Computed values

According to HSE06, the (100) facet of Ta-Mo compound Ta<sub>3</sub>Mo in Pmma (9.2 Å film) has a work function Φ of 4.86 eV.
According to PBEsol, the (001) facet of Ti-Ta compound TiTa<sub>5</sub> in P2<sub>1</sub>/m (16.0 Å film) has a work function Φ of 4.01 eV.